{"compound": "VCr", "space_group": "Pm-3m", "method": "PBEsol", "remark": "doubtful", "mixing energy relative to V and Cr in the Im-3m structure [meV atom⁻¹]": -84.43}